{"formula": "Ba2ZnSbO6", "sg": "Fm-3m", "xc": "GGA-PBEsol", "remark": "doubtful", "electron-phonon coupling parameter": 0.396, "electronic mean free path at T = 300 K [nm]": 1.901}